First-principles data

Calculations on ordered WS₁.₅Te₀.₅ (space group P2/m) with r²SCAN+D3(BJ) yield an average distance between Te and its 3 nearest neighbours of 2.714 Å. Calculations on Zr₂HfS₂Te₄ (space group Cm) with r²SCAN+D3(BJ) yield an average distance between Te and its 3 nearest neighbours of 2.898 Å. With r²SCAN+rVV10, we obtain for W₃S₂Te₂Se₂ (space group Imm2) an average distance between Te and its 3 nearest neighbours of 2.712 Å. Calculations on ordered Cu₂ZrTe₂.₅S₀.₅ (space group Cm) with r2SCAN yield an average distance between Te and its 3 nearest neighbours of 2.643 Å and an average distance between S and its 3 nearest neighbours of 2.414 Å. Calculations on Sc₅RbTe₇Se (space group Cm) with r2SCAN yield an average distance between Te and its 3 nearest neighbours of 2.925 Å and an average distance between Se and its 3 nearest neighbours of 2.710 Å. Calculations on ordered AgTe₀.₅S₁.₅ (space group Cc) with HSE06 yield an average distance between Te and its 3 nearest neighbours of 2.361 Å. Calculations on ordered HfTe₁.₅Se₂.₅ (space group Pm) with r2SCAN yield an average distance between Te and its 3 nearest neighbours of 2.886 Å and an average distance between Se and its 3 nearest neighbours of 2.724 Å. Calculations on Pt₃TiS₃Te₅ (space group Cm) with r²SCAN+D3(BJ) yield an average distance between Te and its 3 nearest neighbours of 2.720 Å. With r²SCAN+D3(BJ), we obtain for W4Te3S5 (space group Pm) an average distance between Te and its 3 nearest neighbours of 2.782 Å and an average distance between S and its 3 nearest neighbours of 2.435 Å. Calculations on WTa₂TeS₅ (space group Cm) with r²SCAN+D3(BJ) yield an average distance between Te and its 3 nearest neighbours of 2.872 Å and an average distance between S and its 3 nearest neighbours of 2.450 Å. Calculations on ordered MoS₀.₅Te₁.₅ (space group Pm) with r²SCAN+rVV10 yield an average distance between Te and its 3 nearest neighbours of 2.786 Å. With r²SCAN+rVV10, we obtain for NbTi2TeSe5 (space group Cm) an average distance between Te and its 3 nearest neighbours of 2.772 Å and an average distance between Se and its 3 nearest neighbours of 2.569 Å. Calculations on MoVS₂TeSe (space group Pm) with rev-vdW-DF2 yield an average distance between Te and its 3 nearest neighbours of 2.715 Å and an average distance between Se and its 3 nearest neighbours of 2.523 Å. With HSE06, we obtain for Cs3Bi3S3TeSe2 (space group Cm) an average distance between Te and its 3 nearest neighbours of 3.126 Å and an average distance between Se and its 3 nearest neighbours of 2.957 Å. With r²SCAN+D3(BJ), we obtain for ordered WTe₁.₇₅S₀.₂₅ (space group Pm) an average distance between Te and its 3 nearest neighbours of 2.747 Å and an average distance between S and its 3 nearest neighbours of 2.550 Å. Calculations on SnBa₄Te₃S₁₂ (space group Pm) with PBEsol yield an average distance between Te and its 3 nearest neighbours of 2.460 Å and an average distance between Sn and its 3 nearest neighbours of 2.511 Å. Calculations on ordered Bi₂S₀.₅Te₂.₅ (space group Cm) with HSE06+D3 yield an average distance between Te and its 3 nearest neighbours of 3.109 Å. With r²SCAN+rVV10, we obtain for Sn₃Sb₆Te₁₁Se (space group Cm) an average distance between Te and its 3 nearest neighbours of 3.078 Å and an average distance between Se and its 3 nearest neighbours of 2.822 Å. Calculations on Hg₃Pb₃SeTe₄S (space group Cm) with r2SCAN yield an average distance between Te and its 3 nearest neighbours of 2.937 Å and an average distance between S and its 3 nearest neighbours of 2.681 Å. With rVV10, we obtain for TiCr2Te5S (space group Cm) an average distance between Te and its 3 nearest neighbours of 2.756 Å and an average distance between S and its 3 nearest neighbours of 2.396 Å. Calculations on ordered BaScAuTe₀.₅Se₂.₅ (space group Pm) with HSE06 yield an average distance between Te and its 3 nearest neighbours of 2.911 Å and an average distance between Se and its 3 nearest neighbours of 2.723 Å. Calculations on Ir₂VTe₆ (space group C2/m) with r2SCAN yield an average distance between Te and its 3 nearest neighbours of 2.687 Å. Calculations on AgTeO3 (space group C2/m) with r²SCAN+D3(BJ) yield an average distance between Te and its 3 nearest neighbours of 1.897 Å. Calculations on Hf2PtSe4Te2 (space group Cm) with HSE06+D3 yield an average distance between Te and its 3 nearest neighbours of 2.854 Å.